Computed values

At the r²SCAN level, Sc$_{2}$PdPt intermetallic (Fm-3m) shows a plasma frequency of 6.11 eV, a rms Fermi velocity of 6.66 ×10⁵ m/s and a resistivity times mean free path of 9.01 ×10⁻¹⁶ Ω m².